Relaxed structures from a DFT study of these cases:
- bis(ethylcyclopentadienyl)ruthenium adsorbed on hydroxylated rutile SnO2(110), with 4.7 terminal OH and 4.7 bridging OH per nm²
- the reaction O-H* + Ru(EtCp)2 → O-Ru(EtCp)* + EtCpH (Ru(EtCp)2 = bis(ethylcyclopentadienyl)ruthenium) on hydroxylated rutile SnO2(110), with 4.7 terminal OH and 4.7 bridging OH per nm²

They can include metastable forms and reference structures, such as a clean host or a free molecule. Learned potentials proposed many of the starting structures, and made any amorphous part.

A slab (C7H32O108RuSn48), relaxed in r2SCAN+rVV10 with the first 90 atoms held:
196
Lattice="11.7086 0 0 4.0184 10.9974 0 0 0 37.5" pbc="T T F"
H 0.828 0.143 6.003
H 3.453 1.976 6.006
H 6.062 3.806 6
H 8.692 5.643 6.003
H 11.317 7.475 6.007
H 13.927 9.304 6.001
O 2.922 1.295 6.444
O 5.537 3.125 6.444
O 8.164 4.962 6.444
O 10.786 6.794 6.445
O 13.402 8.622 6.445
O 4.319 10.459 6.444
H 6.565 1.755 6.693
H 9.187 3.588 6.692
H 11.807 5.422 6.694
H 2.718 7.256 6.695
H 5.341 9.089 6.694
H 7.963 10.921 6.693
O 7.095 1.01 7.107
O 9.716 2.843 7.107
O 12.337 4.676 7.109
O 3.249 6.51 7.108
O 5.871 8.343 7.108
O 8.492 10.176 7.108
O 9.669 0.12 8.24
O 12.29 1.953 8.241
O 3.202 3.786 8.242
O 5.824 5.619 8.24
O 8.445 7.452 8.241
O 11.066 9.284 8.242
Sn 2.659 1.777 8.392
Sn 5.279 3.61 8.392
Sn 7.901 5.443 8.391
Sn 10.522 7.275 8.392
Sn 13.143 9.109 8.392
Sn 4.056 10.942 8.392
Sn 8.5 1.793 8.465
Sn 11.122 3.626 8.466
Sn 2.034 5.459 8.466
Sn 4.655 7.292 8.465
Sn 7.277 9.125 8.466
Sn 9.898 10.958 8.466
O 4.719 1.633 8.638
O 7.339 3.466 8.635
O 9.961 5.299 8.638
O 12.582 7.132 8.639
O 3.494 8.965 8.635
O 6.116 10.798 8.637
O 7.262 0.776 9.745
O 9.883 2.609 9.745
O 12.504 4.442 9.746
O 3.417 6.274 9.745
O 6.038 8.107 9.745
O 8.659 9.94 9.746
O 11.658 0.071 10.449
O 2.571 1.904 10.45
O 5.192 3.738 10.449
O 7.813 5.571 10.449
O 10.434 7.403 10.45
O 13.055 9.236 10.45
Sn 1.314 0.911 11.747
O 5.114 1.058 11.712
Sn 3.936 2.744 11.747
O 7.735 2.891 11.712
Sn 6.556 4.577 11.747
O 10.356 4.724 11.713
Sn 9.178 6.41 11.747
O 12.977 6.557 11.713
Sn 11.799 8.243 11.747
O 3.89 8.39 11.713
Sn 14.42 10.076 11.748
O 6.511 10.223 11.714
Sn 7.173 0.905 11.802
Sn 9.794 2.737 11.802
Sn 12.415 4.57 11.802
Sn 3.328 6.403 11.802
Sn 5.949 8.236 11.802
Sn 8.57 10.069 11.803
O 9.226 0.759 11.857
O 11.847 2.592 11.857
O 2.76 4.425 11.858
O 5.381 6.258 11.858
O 8.002 8.091 11.858
O 10.623 9.924 11.857
O 2.657 1.782 13.054
O 5.278 3.615 13.054
O 7.899 5.448 13.054
O 10.52 7.281 13.055
O 13.141 9.114 13.055
O 4.054 10.947 13.054
O 8.519 10.142 13.848
O 7.128 0.98 13.854
O 9.744 2.807 13.857
O 12.367 4.64 13.856
O 3.28 6.473 13.858
O 5.892 8.303 13.854
Sn 5.85 0.017 15.141
Sn 11.695 0.017 15.1
O 9.642 0.165 15.068
Sn 2.607 1.851 15.097
O 12.262 1.995 15.068
Sn 5.23 3.686 15.098
O 3.177 3.83 15.071
Sn 7.851 5.516 15.098
O 5.798 5.665 15.067
Sn 10.471 7.35 15.094
O 8.415 7.495 15.059
Sn 7.237 9.173 15.138
Sn 13.094 9.183 15.098
O 11.04 9.331 15.062
O 4.666 1.699 15.21
Sn 8.467 1.846 15.163
O 7.287 3.531 15.21
Sn 11.086 3.678 15.157
O 9.908 5.364 15.208
Sn 13.709 5.513 15.159
O 12.53 7.198 15.21
Sn 4.62 7.344 15.165
O 3.443 9.03 15.21
O 6.064 10.862 15.212
O 8.603 10.017 16.436
O 7.2 0.855 16.472
O 9.828 2.685 16.473
O 12.452 4.516 16.466
O 3.365 6.355 16.474
O 5.985 8.202 16.476
O 11.613 0.131 17.176
O 2.518 1.969 17.172
O 5.15 3.809 17.171
O 7.76 5.642 17.17
O 10.381 7.476 17.159
O 13.013 9.309 17.171
O 5.042 1.11 18.316
O 7.679 2.949 18.323
O 10.306 4.782 18.296
O 12.931 6.615 18.288
O 3.849 8.457 18.329
Sn 1.272 0.966 18.442
Sn 3.898 2.802 18.43
Sn 9.148 6.455 18.432
Sn 11.772 8.283 18.428
O 6.485 10.299 18.366
Sn 7.12 0.968 18.525
Sn 9.744 2.807 18.523
Sn 6.525 4.629 18.45
Sn 12.368 4.639 18.513
Sn 3.283 6.474 18.526
Sn 5.908 8.306 18.53
Sn 8.538 10.125 18.456
Sn 14.384 10.124 18.456
O 9.198 0.798 18.706
O 11.819 2.634 18.69
O 2.734 4.467 18.684
O 5.359 6.301 18.701
O 7.988 8.137 18.692
O 10.592 9.945 18.675
O 2.659 1.788 19.826
O 5.299 3.572 19.818
O 7.932 5.417 19.818
O 10.563 7.228 19.795
O 13.164 9.065 19.823
O 4.086 10.912 19.827
H 5.807 2.824 20.229
H 8.463 4.67 20.221
H 11.092 6.468 20.189
H 13.7 8.309 20.213
H 4.62 10.172 20.231
H 3.172 1.075 20.261
O 6.77 1.299 20.495
O 9.488 3.276 20.491
O 12.098 5.115 20.478
O 2.995 6.932 20.486
O 5.709 8.781 20.504
O 8.37 10.528 20.522
H 8.934 2.593 20.893
H 11.553 4.427 20.888
H 2.437 6.248 20.884
H 5.189 8.095 20.945
H 7.762 9.875 20.906
Ru 5.963 0.12 21.782
H 8.877 7.706 21.863
H 11.387 8.057 22.046
H 9.718 6.276 22.441
C 9.465 7.307 22.692
C 10.728 8.127 22.916
H 12.505 10.48 22.855
C 10.477 9.568 23.206
C 11.477 10.621 23.157
C 6.842 0.851 23.546
H 7.309 1.824 23.592
H 8.838 7.287 23.587
C 9.263 10.168 23.638
H 8.309 9.667 23.7
C 5.449 0.573 23.79
H 11.295 7.712 23.76
H 4.699 1.299 24.067

A slab (C14H42O108RuSn48), relaxed in r2SCAN+rVV10 with the first 90 atoms held:
213
Lattice="11.7086 0 0 4.0184 10.9974 0 0 0 37.5" pbc="T T F"
H 0.828 0.143 6.003
H 3.453 1.976 6.006
H 6.062 3.806 6
H 8.692 5.643 6.003
H 11.317 7.475 6.007
H 13.927 9.304 6.001
O 2.922 1.295 6.444
O 5.537 3.125 6.444
O 8.164 4.962 6.444
O 10.786 6.794 6.445
O 13.402 8.622 6.445
O 4.319 10.459 6.444
H 6.565 1.755 6.693
H 9.187 3.588 6.692
H 11.807 5.422 6.694
H 2.718 7.256 6.695
H 5.341 9.089 6.694
H 7.963 10.921 6.693
O 7.095 1.01 7.107
O 9.716 2.843 7.107
O 12.337 4.676 7.109
O 3.249 6.51 7.108
O 5.871 8.343 7.108
O 8.492 10.176 7.108
O 9.669 0.12 8.24
O 12.29 1.953 8.241
O 3.202 3.786 8.242
O 5.824 5.618 8.24
O 8.445 7.452 8.241
O 11.066 9.284 8.242
Sn 2.659 1.777 8.392
Sn 5.279 3.61 8.392
Sn 7.901 5.443 8.391
Sn 10.522 7.275 8.392
Sn 13.143 9.109 8.392
Sn 4.056 10.942 8.392
Sn 8.5 1.793 8.464
Sn 11.122 3.626 8.466
Sn 2.034 5.459 8.466
Sn 4.655 7.292 8.465
Sn 7.277 9.125 8.466
Sn 9.898 10.958 8.466
O 4.719 1.633 8.638
O 7.339 3.466 8.635
O 9.961 5.299 8.638
O 12.582 7.132 8.638
O 3.494 8.965 8.635
O 6.116 10.798 8.637
O 7.262 0.776 9.745
O 9.883 2.609 9.745
O 12.504 4.442 9.746
O 3.417 6.274 9.746
O 6.038 8.107 9.745
O 8.659 9.94 9.746
O 11.658 0.071 10.449
O 5.192 3.738 10.449
O 7.813 5.57 10.449
O 2.571 1.904 10.45
O 10.434 7.403 10.45
O 13.056 9.236 10.45
Sn 1.314 0.911 11.747
O 5.114 1.058 11.712
Sn 3.936 2.744 11.747
O 7.735 2.891 11.712
Sn 6.556 4.577 11.747
O 10.356 4.724 11.713
Sn 9.178 6.41 11.747
O 12.977 6.557 11.713
Sn 11.799 8.243 11.747
O 3.89 8.39 11.713
Sn 14.42 10.076 11.748
O 6.511 10.223 11.714
Sn 7.173 0.904 11.802
Sn 9.794 2.737 11.802
Sn 12.415 4.57 11.802
Sn 3.328 6.403 11.802
Sn 5.949 8.236 11.802
Sn 8.57 10.069 11.802
O 9.226 0.759 11.857
O 11.847 2.592 11.857
O 2.76 4.425 11.858
O 5.381 6.258 11.858
O 8.002 8.091 11.858
O 10.623 9.924 11.857
O 2.657 1.782 13.054
O 5.278 3.615 13.054
O 7.899 5.448 13.054
O 10.52 7.28 13.054
O 13.141 9.114 13.054
O 4.054 10.947 13.054
O 7.121 0.975 13.857
O 9.747 2.811 13.859
O 12.365 4.641 13.863
O 3.278 6.474 13.861
O 5.901 8.307 13.862
O 8.52 10.138 13.861
Sn 11.698 0.019 15.092
O 9.642 0.165 15.078
Sn 8.466 1.847 15.144
Sn 2.608 1.85 15.097
O 12.263 2 15.077
Sn 5.227 3.684 15.093
O 3.172 3.829 15.077
Sn 7.852 5.518 15.092
O 5.797 5.662 15.083
Sn 10.473 7.349 15.095
O 8.421 7.498 15.082
Sn 13.092 9.182 15.092
O 11.038 9.33 15.076
Sn 5.843 0.012 15.154
O 4.666 1.698 15.224
O 7.286 3.531 15.226
Sn 11.088 3.68 15.162
O 9.91 5.364 15.222
Sn 13.705 5.51 15.159
O 12.53 7.197 15.226
Sn 4.621 7.345 15.16
O 3.441 9.031 15.225
Sn 7.244 9.179 15.164
O 6.066 10.865 15.221
O 7.208 0.863 16.471
O 9.816 2.693 16.478
O 12.439 4.528 16.496
O 3.36 6.341 16.476
O 5.987 8.191 16.478
O 8.612 10.031 16.489
O 11.614 0.155 17.168
O 2.52 1.979 17.184
O 5.137 3.796 17.176
O 7.782 5.63 17.17
O 10.394 7.465 17.182
O 12.994 9.308 17.175
O 3.834 8.443 18.288
O 6.475 10.294 18.329
O 5.091 1.136 18.376
Sn 3.89 2.798 18.45
O 7.686 2.95 18.388
Sn 6.516 4.637 18.415
O 10.288 4.774 18.388
Sn 9.138 6.473 18.446
O 12.936 6.617 18.372
Sn 11.766 8.286 18.447
Sn 14.401 10.114 18.406
Sn 1.282 0.959 18.453
Sn 7.142 0.964 18.502
Sn 9.743 2.786 18.514
Sn 12.354 4.632 18.544
Sn 3.29 6.465 18.515
Sn 5.904 8.312 18.521
Sn 8.53 10.144 18.536
O 9.201 0.786 18.714
O 11.803 2.619 18.729
O 5.365 6.3 18.674
O 7.979 8.141 18.71
O 10.615 9.972 18.733
O 2.72 4.464 18.759
O 2.685 1.747 19.84
O 5.28 3.622 19.826
O 7.907 5.434 19.818
O 10.539 7.256 19.839
O 13.183 9.069 19.822
O 4.088 10.884 19.811
H 3.217 1.002 20.238
H 5.797 2.887 20.232
H 8.423 4.691 20.215
H 11.042 6.498 20.246
H 4.631 10.125 20.198
H 13.686 8.341 20.258
O 11.921 4.966 20.525
O 3.151 6.934 20.506
O 5.598 8.769 20.481
O 8.317 10.621 20.515
O 6.875 1.417 20.552
O 9.357 3.135 20.571
H 4.97 8.112 20.825
H 6.254 0.752 20.894
H 10.163 3.531 20.944
H 12.724 5.133 21.03
H 7.792 9.934 20.95
H 3.275 6.165 21.071
H 13.953 10.71 21.219
H 6.988 4.234 21.532
H 11.282 9.774 21.529
C 9.627 0.203 22.121
Ru 8.309 1.92 22.156
H 11.174 1.786 22.365
H 5.513 2.237 22.533
C 7.127 3.784 22.502
H 12.929 8.199 22.563
C 11.48 9.816 22.602
C 10.289 1.297 22.75
H 11.262 7.673 22.818
C 12.466 10.902 22.885
C 6.3 2.766 23.056
C 11.99 8.447 23.062
H 10.532 10.05 23.096
H 8.43 5.282 23.523
C 7.718 4.473 23.611
C 9.566 1.676 23.917
C 8.439 0.804 24.002
H 12.168 8.431 24.14
C 6.322 2.913 24.495
H 9.815 2.467 24.606
H 7.686 0.828 24.772
C 7.212 3.94 24.807
H 5.524 1.047 25.119
H 4.438 2.385 25.291
C 5.491 2.1 25.427
H 7.504 4.245 25.802
C 5.863 2.234 26.897
H 6.898 1.93 27.071
H 5.761 3.266 27.234
H 5.219 1.613 27.521
